DFT results

With r2SCAN+rVV10, we obtain for an S atom (in F3S; bonded to 3 F, and to Ru of the surface) of reacted SF6 (split into F3S (on Ru) and 3 × F (on Ru)) on bare Ru(0001) (coverage 0.99 per nm²) (remark: other products may be lower) a minimum bond distance r$_{min}$(S–F) of 1.58 Å, a longest S-F bond distance of 1.59 Å, a S–Ru(surf) bond length of 2.01 Å and a height above the topmost non-hydrogen atom of the adsorbate-free surface of 2.2 Å.